{"compound": "Cs4Rb3Ni2F11", "space_group": "I4mm", "method": "r²SCAN+U", "E_f [eV atom⁻¹]": -2.77}